DFT results

Compound  Space group  Case  Functional  Result
CdTiWO6  P-31c, no. 163  -  PBEsol  Θ_D (elastic) 410.1 K
V5RuGe2  P-4m2  -2.4% uniaxial strain along [100]  PBEsol  average DOS within approximately ±0.2 eV of the Fermi level 0.549 states/eV per atom; E_strained − E_unstrained 8.240 meV per atom; σ (uniaxial, tension positive) -8.614 GPa
Cd2MnO3  P-3m1, no. 164  -  PBEsol  magnetic moment 0.8 μB/atom
BaMn2F6  P-31m, no. 162  spiral magnetic structure, 120° turn angle  PBEsol+U  magnetic moment 0.0 μB/atom